{"formula": "La24HfTi11O60", "sg": "Pm", "xc": "DFT (r2SCAN)", "ΔE_f [eV per atom]": -3.69}
{"formula": "hexagonal Fe3GaSi2", "sg": "P6/mmm, No. 191", "xc": "DFT (r2SCAN)", "ΔE_f [eV per atom]": -0.21}
{"formula": "calcium ferrite-type SrIn2O4", "xc": "DFT (r2SCAN)", "ΔE_f [eV per atom]": -2.24}
{"formula": "orthorhombic Ca2Cu2Ge3", "sg": "Cmcm, No. 63", "xc": "DFT (r2SCAN)", "ΔE_f [eV per atom]": -0.48}
{"formula": "Al4As2O9", "sg": "Pbam", "xc": "DFT (r2SCAN)", "ΔE_f [eV per atom]": -2.64}
{"formula": "cubic Sc2InS4", "sg": "Fd-3m, No. 227", "xc": "DFT (r2SCAN)", "ΔE_f [eV per atom]": -1.71}
{"formula": "triclinic Y16VMo15O48", "sg": "P-1, No. 2", "xc": "r2SCAN+U", "ΔE_f [eV per atom]": -2.98}
{"formula": "hexagonal CaNi5", "sg": "P6/mmm, No. 191", "xc": "DFT (r2SCAN)", "ΔE_f [eV per atom]": -0.08}
{"formula": "cubic LaGdAl4", "sg": "F-43m, No. 216", "xc": "DFT (r2SCAN)", "ΔE_f [eV per atom]": -0.53}
{"formula": "orthorhombic Y3IrO", "sg": "Cmcm, No. 63", "xc": "DFT (r2SCAN)", "ΔE_f [eV per atom]": -1.68}
{"formula": "monoclinic Cu16Hg7RhSi8Te24S8", "sg": "Cm, No. 8", "xc": "r2SCAN+rVV10", "ΔE_f [eV per atom]": -0.19}
{"formula": "monoclinic NiTaO4", "sg": "P2/c, No. 13", "xc": "DFT (r2SCAN)", "ΔE_f [eV per atom]": -2.18}
{"formula": "FeAg", "sg": "P4/mmm", "xc": "DFT (r2SCAN)", "ΔE_f [eV per atom]": 0.39}
{"formula": "triclinic CuWO4", "sg": "P-1, No. 2", "measured": "formation enthalpy = -1105 kJ/mol (298 K)", "xc": "DFT (r2SCAN)", "ΔE_f [eV per atom]": -1.79}
{"formula": "hexagonal ErPd3Zn2", "sg": "P63/mmc, No. 194", "xc": "DFT (r2SCAN)", "ΔE_f [eV per atom]": -0.75}
{"formula": "tetragonal MnO2", "sg": "I4/m, No. 87", "measured": "MnO2 (phase not stated): formation enthalpy = -520 kJ/mol, or -1.796 eV/atom (298 K)", "xc": "r2SCAN+U+rVV10", "ΔE_f [eV per atom]": -1.82}
{"formula": "orthorhombic Ti3Nb2MoB4", "sg": "Amm2, No. 38", "xc": "DFT (r2SCAN)", "ΔE_f [eV per atom]": -0.70}
{"formula": "orthorhombic La2NiPt", "sg": "Amm2, No. 38", "xc": "DFT (r2SCAN)", "ΔE_f [eV per atom]": -0.76}
{"formula": "CePdSn", "sg": "P-62m", "xc": "DFT (r2SCAN)", "ΔE_f [eV per atom]": -0.93}
{"formula": "Li5Ag4", "sg": "I4/mmm", "xc": "DFT (r2SCAN)", "ΔE_f [eV per atom]": -0.15}
{"formula": "rhombohedral NaBiTe2", "sg": "R-3m, No. 166", "xc": "r2SCAN+rVV10", "ΔE_f [eV per atom]": -0.64}
{"formula": "Zn2SiO4 phase II", "measured": "Zn2SiO4 (R-3): formation enthalpy = -1636.7 kJ/mol (298 K)", "xc": "r2SCAN+rVV10", "ΔE_f [eV per atom]": -2.28}
{"formula": "triclinic RbAg7B24O40", "sg": "P1, No. 1", "xc": "r2SCANh", "ΔE_f [eV per atom]": -2.25}
{"formula": "tetragonal LuZn15Ge16P32", "sg": "I-4, No. 82", "xc": "DFT (r2SCAN)", "ΔE_f [eV per atom]": -0.28}